Simulation summary

- Cd$_2$MnNb$_2$O$_8$ (C2/c, no. 15): r²SCAN magnetic moment 0.0 μB/atom
- ordered In$_{0.75}$Al$_{0.25}$P$_{0.5}$As$_{0.5}$ (Cm, no. 8): SCAN (remark: doubtful: it includes the strain energy of another functional's geometry) formation energy -0.4 eV/atom
- TiSnS$_4$, nanosheet: optB88-vdW mean in-plane Young's modulus of the sheet 62.66 N/m
- YSc4N5 (I4/mmm): PET-OMat-S (machine-learned potential) formation energy -1.9 eV/atom